Formula; Symmetry; System; Theory; Remark; Result
orthorhombic V12NiSi3; #47; neutral point defect Vac_Si (site 2 of 2), 32 atoms/cell; hybrid DFT (HSE06); -; density of states within about 0.4 eV of the Fermi level 0.760 states/eV per atom
Mg4Sc5Au; P4/mmm; neutral Sc vacancy (site 1 of 3), 40-atom cell; hybrid DFT (HSE06); -; density of states within about 0.4 eV of the Fermi level 0.692 states/eV per atom
BaBi4O6Cl2; I4/mmm; I substituting for Cl, 1 in 4; HSE06+D3(BJ); -; density of states within about 0.4 eV of the Fermi level 0.071 states/eV per atom
rhombohedral Sr3ZnN; #166; point defect Ni_Zn, sublattice concentration 1/7; hybrid DFT (HSE06); -; density of states within about 0.4 eV of the Fermi level 0.538 states/eV per atom
MgZn2-type UNi2; -; point defect La_U, sublattice concentration 1/12; DFT-PBEsol; doubtful; "density of states within about 0.4 eV of the Fermi level 1.747 states/eV per atom; net spin moment of the cell 13.45 μB; largest spin moment on one atom 1.112 μB"
hexagonal Hf4C3Sb; #194; point defect P_C (site 1 of 2), sublattice concentration 1/18; SG4; doubtful; density of states within about 0.4 eV of the Fermi level 0.346 states/eV per atom
trigonal CaCu2As2; #164; point defect Si_As, sublattice concentration 1/18; DFT (r2SCAN); -; density of states within about 0.4 eV of the Fermi level 0.610 states/eV per atom
monoclinic WSn3S5Se3; #8; point defect Bi_S (site 1 of 3), sublattice concentration 1/10; DFT-PBEsol; -; density of states within about 0.4 eV of the Fermi level 0.261 states/eV per atom
L12 Fe3Ge; -; point defect Ir_Fe, sublattice concentration 1/24; r2SCAN+rVV10; -; "density of states within about 0.4 eV of the Fermi level 0.523 states/eV per atom; spin polarisation near the Fermi level -6.81 %; largest spin moment on one atom 2.813 μB"
orthorhombic Ti3Co; #63; -; HSE12s; -; density of states within about 0.4 eV of the Fermi level 0.787 states/eV per atom
Ti8C4O3; C2/m; -; DFT (LDA); -; density of states within about 0.4 eV of the Fermi level 0.425 states/eV per atom
HfZrPd2Cu2In2; P-4m2; -; DFT-PBEsol; -; "density of states within about 0.4 eV of the Fermi level 0.414 states/eV per atom; energy of mixing from ZrPdCuIn and HfPdCuIn in the F-43m structure -0.988 meV/atom"
V3MoB4; Pm; -; DFT (r2SCAN); -; "density of states within about 0.4 eV of the Fermi level 0.357 states/eV per atom; shear modulus (Hill average) 236.0 GPa; Young's modulus (Hill average) 559.6 GPa; energy of mixing from VB and MoB in the Pnma structure -17.05 meV/atom; Poisson's ratio (Hill average) 0.186; longitudinal speed of sound in a polycrystal 9.706 km/s"
hexagonal Sc3GeN2; #194; neutral point defect V_Sc (6-fold site), 36 atoms/cell; DFT (r2SCAN); -; density of states within about 0.4 eV of the Fermi level 0.172 states/eV per atom
orthorhombic Mg3TiCo3Rh; #24; -; MVS; -; density of states within about 0.4 eV of the Fermi level 1.046 states/eV per atom
trigonal SnGeSi4; #164; neutral point defect Si_Sn, 36 atoms/cell; DFT-PBEsol; -; density of states within about 0.4 eV of the Fermi level 0.125 states/eV per atom